Computed values

When C12H10Cl2HgN2O4 (P-1) is calculated with SevenNet-0+D3(BJ) (machine-learned potential) (remark: doubtful: it relaxed to a cell whose proportions differ from the given one's by over 8%), the ΔEf is -0.4 eV atom⁻¹.
We ran r2SCAN on AlB4Sb5 (No. 44) and found that its ΔEf is 0.3 eV atom⁻¹.
When lanthanum polonide (LaPo) (No. 225) is calculated with TM, the ΔEf is -1.3 eV atom⁻¹.
We ran HSE06 on RuAu7 (I4/mmm) and found that its ΔEf is 0.2 eV atom⁻¹.
We ran HSE06 on Ti3VC2P2 (No. 164) and found that its ΔEf is -1.1 eV atom⁻¹.
When SrNiCuSi (No. 186) is calculated with r2SCAN, the ΔEf is -0.4 eV atom⁻¹.
When Y4CoRh5Sn4 (Pm) is calculated with PBEsol, the ΔEf is -0.8 eV atom⁻¹.
We ran PBEsol on TaTcIrGa (No. 131) and found that its ΔEf is -0.5 eV atom⁻¹.
We ran PBEsol on Sc3Ni2Zn (No. 123) and found that its ΔEf is -0.5 eV atom⁻¹.
We ran PBEsol on Mg4Au3Al (No. 166) and found that its ΔEf is -0.5 eV atom⁻¹.
We ran LDA on AuTlI4 (No. 12) (remark: doubtful: it includes the strain energy of another functional's geometry) and found that its ΔEf is -0.5 eV atom⁻¹.
When RbLaV2O6 (No. 225) is calculated with rSCAN (remark: doubtful: it includes the strain energy of another functional's geometry), the ΔEf is -2.9 eV atom⁻¹.
When VPt4Ge3 (No. 139) is calculated with SCAN (remark: doubtful), the ΔEf is -0.3 eV atom⁻¹.
When ZrIn2Ga (No. 139) is calculated with RPA@r2SCAN, the ΔEf is -0.4 eV atom⁻¹.
We ran BEEF-vdW on TlAuSe (Cmcm) and found that its ΔEf is -0.3 eV atom⁻¹.
We ran revTPSS on Ac2HfN2O2 (I4/mmm) and found that its ΔEf is -2.4 eV atom⁻¹.
When pyrite-type silica is calculated with RPA@r2SCAN, the ΔEf is -2.6 eV atom⁻¹. As measured, SiO2 (alpha quartz, P3121) has a formation enthalpy of -910.94 kJ/mol.
When Sn5SSe8Te (P3m1) is calculated with r2SCAN+D3(BJ), the ΔEf is -0.4 eV atom⁻¹.
We ran PBEsol on Sc5SeTe4 (No. 166) and found that its ΔEf is -1.3 eV atom⁻¹.
When Zn2PSb3 (Cmc21) is calculated with HSE06 (remark: doubtful: it includes the strain energy of another functional's geometry), the ΔEf is 0.0 eV atom⁻¹.
When In3AlNAs3 (No. 160) is calculated with MACE-MPA-0 (machine-learned potential), the ΔEf is 0.0 eV atom⁻¹.
We ran rSCAN on V2Pb (I4/mmm) and found that its ΔEf is 0.2 eV atom⁻¹.
We ran r2SCAN+rVV10 on Pt2Sn3 (P21/m) (remark: doubtful: it includes the strain energy of another functional's geometry) and found that its ΔEf is -0.5 eV atom⁻¹.
We ran r2SCAN+rVV10 on CeFeGa2 (No. 63) and found that its ΔEf is -0.2 eV atom⁻¹.
We ran optB88-vdW on K2LiMoO3F3 (No. 146) (remark: doubtful: it includes the strain energy of another functional's geometry) and found that its ΔEf is -2.8 eV atom⁻¹.
We ran r2SCAN on PtRh4 (I4/m) and found that its ΔEf is 0.0 eV atom⁻¹.
When CaLaAg2Pb2 (No. 164) is calculated with r2SCAN, the ΔEf is -0.5 eV atom⁻¹.
When In3Al4As4Bi3 (No. 160) is calculated with HSE06 (remark: doubtful: it includes the strain energy of another functional's geometry), the ΔEf is -0.2 eV atom⁻¹.
We ran r2SCAN-L on CsInMo2O8 (P-3m1) (remark: doubtful: it includes the strain energy of another functional's geometry) and found that its ΔEf is -2.1 eV atom⁻¹.
When Mn3Fe4 (No. 139) is calculated with GAM (remark: doubtful: it includes the strain energy of another functional's geometry), the ΔEf is 0.4 eV atom⁻¹.
When Ba2SrY3Ag3In3 (No. 44) is calculated with r2SCAN, the ΔEf is -0.3 eV atom⁻¹.
We ran PBEsol on BaCoC2O6 (No. 166) (ferromagnetic configuration) and found that its ΔEf is -1.7 eV atom⁻¹.